| Crystal | Symmetry | Functional | Calculated density [g/cm^3] |
|---|---|---|---|
| Cs2VOF5 | I4mm, No. 107 | PBEsol | 3.98 |